We ran r²SCAN+rVV10 on the band of the symmetric Sn-H stretch of SnH2 bonded to Ge (one mode per cell) at the reacting site after the step SnH4(g) → SnH3* + H* (at neighbouring atoms of two dimers in one row (bare Si and bare Ge)) on clean Si(001)-2×1 (2.4 nm² cell) (remark: the product may have lower forms) and found that its mean length of the bonds involved in the stretch is 1.719 Å and its longitudinal interatomic force constant (Cartesian IFC) of the bond is 12.6 eV/Å².
We ran rev-vdW-DF2 on the band of the O-H stretch of OH bonded to Si (one mode per cell) at the reacting site before the step Hf-O-H* + TiCl4 → Hf-O-TiCl3* + HCl (earlier: HfCl4 binds at O-H and loses Cl as HCl, then H2O replaces the grafted group's Cl with OH, releasing HCl (three times)) on OH-terminated α-cristobalite SiO<sub>2</sub>(101) with 4.9 single Si-OH groups per nm² (1.6 nm² cell) and found that its mean length of the bonds involved in the stretch is 0.974 Å.